Calculated properties

Compound  Space group  Theory  Remark  Magnetic moment [μB/atom]
orthorhombic Bi2SiO5 (bismuth metasilicate)  Cmc21  DFT-PBE  -  0.00
trigonal Mg2Eu3P2Br4  P-3m1  r²SCAN+rVV10  the magnetic order is undecided  1.91
Zn8(ClO4)(NO3)15  R3  r²SCAN+rVV10  -  0.00
orthorhombic NiNa3O4  Pmn21  DFT-r2SCAN  -  0.00